We ran LAK on r2SCAN geometries on a Ga atom (bonded to 5 O; 3.15 Å from the defect) at an O vacancy (charge +2; the missing O was bonded to 3 Ga; nearest metals Ga at 1.8 Å, Ga at 2.0 Å, Ga at 2.4 Å, Ga at 3.2 Å and Ga at 3.2 Å) in amorphous gallium-zinc oxide (5:1 Ga:Zn) (remark: such values missed their lab check; a learned potential made the glass) and found that its C_Q (e²qQ/h) of ⁷¹Ga is -14.6 MHz.

We ran LAK on r2SCAN geometries on a Ga atom (neighbours O at 1.86, 1.87 and 1.98 Å; H at 1.54 Å; nearest metal Ga at 2.83 Å; 1.54 Å from the defect) at interstitial H (charge -1; as H on metal; nearest metals Ga at 1.5 Å, Ga at 3.3 Å, Zn at 3.3 Å, Ga at 3.3 Å and Ga at 3.4 Å) in amorphous gallium-zinc oxide (2:1 Ga:Zn) (remark: such values missed their lab check; a learned potential made the glass; usually not the lowest form at this charge; includes a lasting rearrangement of the glass) and found that its C_Q (e²qQ/h) of ⁷¹Ga is -33.0 MHz and its EFG tensor asymmetry is 0.81.

We ran DFT-r2SCAN on a Ga atom (bonded to 4 O; 3.84 Å from the defect) at interstitial H (charge +1; as a hydroxyl; nearest metals Zn at 2.4 Å, In at 2.7 Å, In at 2.8 Å, Zn at 2.9 Å and Ga at 3.2 Å) in amorphous In-Ga-Zn oxide (In:Ga:Zn = 1:4:1) (remark: such values missed their lab check; a learned potential made the glass) and found that its C_Q (e²qQ/h) of ⁷¹Ga is 13.0 MHz and its EFG tensor asymmetry is 0.60.

We ran HSE06 on r2SCAN geometries on a Ga atom (bonded to 4 O; 1.53 Å from the defect) at an O vacancy (charge 0; the missing O was bonded to 3 Ga; nearest metals Ga at 1.5 Å, Ga at 1.6 Å, Ga at 2.6 Å, In at 3.1 Å and Ga at 3.4 Å) in amorphous indium-gallium oxide (1:2 In:Ga) (remark: such values missed their lab check; a learned potential made the glass) and found that its C_Q (e²qQ/h) of ⁷¹Ga is -9.9 MHz.

We ran LAK on r2SCAN geometries on a Ga atom (bonded to 4 O; 2.63 Å from the defect) at interstitial H (charge -1; as a hydroxyl; nearest metals Zn at 2.3 Å, Zn at 2.4 Å, Ga at 2.6 Å, Zn at 2.9 Å and Ga at 2.9 Å) in amorphous gallium-zinc oxide (1:1 Ga:Zn) (remark: such values missed their lab check; a learned potential made the glass; metals trap two of the electrons; includes a lasting rearrangement of the glass; the sign means little, as η is near 1) and found that its C_Q (e²qQ/h) of ⁷¹Ga is -12.1 MHz.

When a Ga atom (bonded to 5 O; to 4 O without the defect; 3.11 Å from the defect) at an O vacancy (charge +2; the missing O was bonded to 4 Ga; nearest metals Ga at 2.0 Å, Ga at 2.1 Å, Ga at 2.5 Å, Ga at 2.7 Å and Ga at 3.1 Å) in amorphous form of Ga2O3 is calculated with LAK on r2SCAN geometries (remark: such values missed their lab check; a learned potential made the glass), the C_Q (e²qQ/h) of ⁷¹Ga is 12.8 MHz.

We ran DFT-r2SCAN on a Ga atom (bonded to 4 O; 3.67 Å from the defect) at an O vacancy (charge +2; the missing O was bonded to 3 Ga; nearest metals Ga at 1.9 Å, Ga at 1.9 Å, Ga at 2.0 Å, Ga at 3.5 Å and Ga at 3.6 Å) in amorphous indium-gallium oxide (1:5 In:Ga) (remark: such values missed their lab check; a learned potential made the glass) and found that its C_Q (e²qQ/h) of ⁷¹Ga is 12.8 MHz and its EFG tensor asymmetry is 0.32.